We ran rev-vdW-DF2 on MoF5 adsorbed on the Cl-precovered (6.5 nm⁻²), Si-terminated (112) surface of tetragonal MoSi2 (surface cell area 1.24 nm²) (remark: the surface itself rearranges; the layer rearranges into a higher form than its reference, and a lower one may exist; may include a further rebuilding of the surface) and found that its d_min(F–Si), adsorbate F to surface Si is 1.69 Å and its longest Mo–F bond in the adsorbed species is 2.33 Å. When atomic F adsorbed on Si-terminated PtSi(011) (axes b < a < c) precovered with 12.7 Pt per nm² (1.58 nm² cell) is calculated with rev-vdW-DF2 (remark: the surface itself rearranges; the layer has a lower arrangement that the search missed; the layer is metastable), the d_min(F–Si), adsorbate F to surface Si is 1.61 Å.